Calculated properties

## Zr7N8 in Fm-3m, (100) surface
r2SCAN meta-GGA results
γ_surf: 1.45 J/m^2

## Fe3Ni2N in P4132, (110) surface plane
r2SCAN+rVV10 results
γ_surf: 2.35 J/m^2